DFT results

Compound, Symmetry, Case, Functional, Remark, Result, measured
D022 NbAl3, I4/mmm, "(100) surface, 9.6 Å film", HSE06, -, calculated band gap 0.0 eV, "bulk NbAl3 (tI8 (Al3Ti type), I4/mmm): band gap 0 eV (a metal, no gap)"
Ga2AlAsSe3, Cm, "(010) surface, 5.8 Å film", HSE06, doubtful: the cell's symmetry or starting geometry may have kept it from a lower structure, ionization potential 5.5 eV, -
PtCo3, Fmmm, -, EAM (force field), -, bulk modulus 195 GPa, -
Ba₂AuSi, "R3m, No. 160", "neutral gold-site vacancy (V_Au), 28-atom cell, from the pure elements", r2SCAN+SOC, doubtful: it includes the strain energy of another functional's geometry, formation energy 1.8 eV, -
CrIr₅, "P4/mmm, No. 123", "(110) surface, 7.6 Å film", EV93, doubtful, work function 4.7 eV, -
BeZnS₂, "Pna2₁, No. 33", "(100) surface, 12.4 Å film", LDA, -, ionization potential 6.4 eV, -
MoPt₄, "I4/mmm, No. 139", "silver replacing platinum (Ag_Pt) (next to 12 Pt), 12.5% Ag", HISS, -, density of states within about 0.4 eV of the Fermi level 0.591 states/eV per atom, -
lanthanum yttriate (LaYO₃), "P6/mmm, No. 191", "(10-11) surface, 16.2 Å film", HSE12, -, ionization potential 5.0 eV, -
ordered Ba₁.₅Sr₀.₅Si₃, "Amm2, No. 38", -, PET-OMat-S (machine-learned potential), -, highest zone-centre vibration of the computed cell 418.3 cm⁻¹, -
Ba₅V₅O₁₄, "P-3m1, No. 164", "nitrogen replacing oxygen (N_O) (2-fold site), 1 in 14", LDA, doubtful: it includes the strain energy of another functional's geometry, substitution energy 2.7 eV, -
pyrite-type palladium dinitride, -, "arsenic replacing nitrogen (As_N), 1 in 32", HSE06, doubtful: it includes the strain energy of another functional's geometry, substitution energy -0.1 eV, -
Ti6CSb2, P-62m, "B substituting for C, 1 in 6", HSE06, -, density of states within about 0.4 eV of the Fermi level 0.539 states/eV per atom, -
PtPd₃Cu₃, "R-3, No. 148", -, PBEsol, -, bulk modulus 199 GPa, -
In3P2O8, I-43d, "Si substituting for P, 1 in 8", MACE-MPA-0 (machine-learned potential), -, substitution energy -0.7 eV, -
ordered Zr₀.₅Ti₀.₅O₂, "P-42₁m, No. 113", "(100) surface, 7.1 Å film", rigid-ion Morse (force field), -, surface energy 2.1 J/m2, -
HfNi2Si2, I4/mmm, "Ca substituting for Hf, 1 in 5", r2SCAN+SOC, -, density of states within about 0.4 eV of the Fermi level 0.544 states/eV per atom, -
La₆In₂O, "Fm-3m, No. 225", "neutral indium-site vacancy (V_In), 36-atom cell, from the pure elements", PET-OMat-S (machine-learned potential), -, formation energy 2.7 eV, -
NbMo₃S₄Se₄, "Pmm2, No. 25", -, r2SCAN+D3(BJ), -, lattice constant a 3.279 Å; lattice constant b 12.54 Å; lattice constant c 5.676 Å, -
Sr2HfTe4, Pbam, "(010) surface, 19.7 Å film", HSE06, -, calculated smallest direct gap 1.335 eV, -
Sn₂NiF₆, "P-3, No. 147", -, HISS, -, largest spin moment on one atom 1.813 μB, -
SrAg₂Te₂, "C2/c, No. 15", -, PET-OMAD-S (machine-learned potential), -, volume 30 Å³/atom, -
ZrCo₂Zn, "Fm-3m, No. 225", "neutral zirconium-site vacancy (V_Zr), 32-atom cell, from the pure elements", MACE-MPA-0 (machine-learned potential), -, formation energy 3.7 eV, -
D03 Fe₃Ga, -, "cobalt replacing iron (Co_Fe) (next to 8 Fe), 1 in 24", PBEsol, -, substitution energy 0.2 eV, -
ZnGa2S4, P-42m, "Ag substituting for Zn, 1 in 4", HSE06, "doubtful: a hybrid seldom loses a moment, so this one has probably kept a false state from its start", calculated widest gap near the Fermi level 2.823 eV; calculated gap between filled and empty levels 0.000 eV; net spin moment of the cell 0.000 μB; largest spin moment on one atom 0.000 μB, -
ScAs, P63/mmc, "neutral Sc vacancy, 32-atom cell, Sc-rich", PBEsol, -, formation energy 5.3 eV, -
β-zinc molybdenum oxide, -, "vanadium replacing zinc, 1 in 4", PBEsol+U, -, net spin moment of the cell 3 μB; largest spin moment on one atom 2.364 μB, -
VSn₂Se₆, "P-31m, No. 162", "2D sheet, 2 layers", PBEsol+DMFT, -, largest lasting moment of a d shell in the paramagnet 0.416 μB; largest instantaneous moment of a d shell 1.873 μB; mass enhancement of the quasiparticles 1.276, -
Sc₅Sb₄S, "I4/mmm, No. 139", -, PBEsol, -, lowest optical phonon at the zone centre (negative if imaginary) 42.07 cm⁻¹, -
Ta4WRu3, I4/mmm, "Nb substituting for Ta, 1 in 16", r2SCAN, -, lattice constant a 4.496 Å; lattice constant c 12.64 Å; mean distance from the doped site to its 8 nearest neighbours 2.761 Å; change in volume per atom 0.027 %, -
Zr2CrZn, P4/mmm, "(110) surface, 11.5 Å film", r2SCAN, -, calculated band gap 0.0 eV, -
Ac₂SiBr₂, -, 2D sheet, N12, -, ionization potential 4.5 eV, -
KBaSb, "P6₃/mmc, No. 194", "(11-20) surface, 6.0 Å film", HSE06, -, calculated smallest direct gap 0.520 eV, -